Calculated properties

We ran r2SCAN meta-GGA on V6WRu in I4/mmm and found that its mean energy for a set of vacant lattice sites is 3.29 eV.
When SrZnSi in P63/mmc is calculated with r2SCAN meta-GGA, the mean energy for a set of vacant lattice sites is 1.96 eV.
When TiMo2 in Cmmm is calculated with r2SCAN meta-GGA, the mean energy for a set of vacant lattice sites is 2.93 eV.
When La2RuSi3 in P6/mmm is calculated with r2SCAN meta-GGA, the mean energy for a set of vacant lattice sites is 2.07 eV.
When Nd2CuGa3 in Imm2 is calculated with DFT (PBEsol), the mean energy for a set of vacant lattice sites is 1.82 eV.
We ran r2SCAN meta-GGA on Zr5ZnSb3 in P63/mcm and found that its mean energy for a set of vacant lattice sites is 1.74 eV.
When ScTiNiSi2 in Pmmn is calculated with r2SCAN meta-GGA, the mean energy for a set of vacant lattice sites is 2.16 eV.
We ran r2SCAN meta-GGA on Pa3Ge in Pm-3m and found that its mean energy for a set of vacant lattice sites is 1.88 eV.
When ScZrCoAl3 in P-3m1 is calculated with r2SCAN meta-GGA, the mean energy for a set of vacant lattice sites is 2.23 eV.
When Fe6Ga in R-3m is calculated with r2SCAN meta-GGA, the mean energy for a set of vacant lattice sites is 1.39 eV.
We ran r2SCAN meta-GGA on MoReIr2 in Cmcm and found that its mean energy for a set of vacant lattice sites is 3.37 eV.
We ran r2SCAN meta-GGA on Zr2Fe2GeSi in Pmc21 and found that its mean energy for a set of vacant lattice sites is 2.34 eV.
When Y2NiSi3 in C2221 is calculated with r2SCAN meta-GGA, the mean energy for a set of vacant lattice sites is 2.22 eV.
When ordered Fe2Ga0.5Al2.5 in Pmmm is calculated with r2SCAN meta-GGA, the mean energy for a set of vacant lattice sites is 0.34 eV.
We ran r2SCAN meta-GGA on MgZr3Al3 in P-6m2 and found that its mean energy for a set of vacant lattice sites is 2.09 eV.
When La3Mg3Ru2 in C2/m is calculated with r2SCAN meta-GGA, the mean energy for a set of vacant lattice sites is 0.96 eV.